Simulation summary

Mg2Cu6Al5 (Pm-3) by r2SCAN meta-GGA -> bulk elastic modulus 113 GPa
Ag4Mg6Sr (P-6m2, No. 187) by r2SCAN meta-GGA -> bulk elastic modulus 50 GPa
Ga2Ca3Ge4 (C2/m, No. 12) by r2SCAN meta-GGA -> bulk elastic modulus 56 GPa
Al2Ni4Y2Ca (C2/m, No. 12) by r2SCAN meta-GGA -> bulk elastic modulus 91 GPa
NbLaGe3 (P6_3/mmc, No. 194) by r2SCAN meta-GGA -> bulk elastic modulus 109 GPa
Zn11Yb3 (Immm, No. 71) by r2SCAN meta-GGA -> bulk elastic modulus 73 GPa
V2Te3 (P-1, No. 2) by r2SCAN meta-GGA -> bulk elastic modulus 50 GPa
Al12NiY4 (Im-3m, No. 229) by r2SCAN meta-GGA -> bulk elastic modulus 87 GPa
BaVO2(SeO3)F (Pbca) by r2SCAN meta-GGA -> bulk elastic modulus 44 GPa
GaInLa2O6 (P2_1/c, No. 14) by r2SCAN meta-GGA -> bulk elastic modulus 169 GPa
C14H10Li2O6 (P2_1/c, No. 14) by r2SCAN+rVV10 -> bulk elastic modulus 24 GPa
rutile MgF2 (P42/mnm) by r2SCAN meta-GGA -> bulk elastic modulus 105 GPa [measured: bulk modulus 101.9 GPa (adiabatic)]
AlBiS2 (P2/c, No. 13) by r2SCAN meta-GGA -> bulk elastic modulus 77 GPa
HoAgSn (P63mc) by r2SCAN meta-GGA -> bulk elastic modulus 80 GPa
MgRhAu2 (P4/mmm) by r2SCAN meta-GGA -> bulk elastic modulus 150 GPa
CaRh2P2 (P3221) by r2SCAN meta-GGA -> bulk elastic modulus 131 GPa
BiInPt2Zr2 (I-42d, No. 122) by r2SCAN meta-GGA -> bulk elastic modulus 133 GPa
Co8Ge (I4/mmm, No. 139) by r2SCAN meta-GGA -> bulk elastic modulus 191 GPa
Al5RhTi (P4/mmm, No. 123) by r2SCAN meta-GGA -> bulk elastic modulus 124 GPa
AlNi6Nb (P4/mmm, No. 123) by r2SCAN meta-GGA -> bulk elastic modulus 216 GPa
tetragonal Mn2Ca3O7 by r2SCAN+U -> bulk elastic modulus 171 GPa
C16H20CoN14S2 (P-1, No. 2) by r2SCAN+rVV10 -> bulk elastic modulus 17 GPa
C22H34MnN6O12 (P-1, No. 2) by r2SCAN+rVV10 -> bulk elastic modulus 22 GPa
In9Mg2Ca3 (Immm, No. 71) by r2SCAN meta-GGA -> bulk elastic modulus 44 GPa